First-principles data

As1 Nd1 Pd1 in P63/mmc, hexagonal was studied in r²SCAN, where its bulk modulus equals 105 GPa. ScHfIrPd in F-43m was studied in r²SCAN, where its bulk modulus equals 171 GPa. CoGe2 (cobalt digermanide) in Fm-3m, cubic was studied in r²SCAN, where its bulk modulus equals 140 GPa. Within r2SCAN+rVV10, C6H12N6O10Zn in P-1 is found to have a bulk modulus of 25 GPa.